First-principles data

Q: What does DFT-r2SCAN give for Mn in fcc Cu at the Σ = 11 symmetric tilt boundary, GB plane (113), rotation axis [1-10] (most stable site, one solute atom per 0.85 nm²)?
A: The shortest Mn–Cu interatomic distance involving the solute is 2.56 Å, the net Bader charge of the Mn solute is 0.72 e, the local magnetic moment of the Mn solute from Hirshfeld analysis is 3.97 μB and the Voronoi volume of the Mn solute is 12.6 Å^3.

Task: estimate the DFT-r2SCAN result for Mn at the Cu site of the metastable Σ5 (310)[001] symmetric tilt boundary in θ-phase CuAl2 (most stable site, one solute atom per 0.91 nm²).
Answer: shortest Mn–Cu interatomic distance involving the solute 2.39 Å, shortest Mn–Al interatomic distance involving the solute 2.51 Å, local magnetic moment of the Mn solute from Hirshfeld analysis 2.86 μB and Voronoi volume of the Mn solute 13.0 Å^3